Computed values

r2SCAN+rVV10 run on silicon dangling bond back-bonded to three oxygen atoms near the interface of SiO₂ with Si(110), 4.3 Å into the amorphous SiO2 from interface 2, total charge 0, reaction: Si-H + HCl → Si-Cl + H2 (remark: one path at one site in one model; the reactants have a lower arrangement; not checked against measurements) finished: ΔEIS relative to a lone neutral passivated DB and HCl gas = 0.68 eV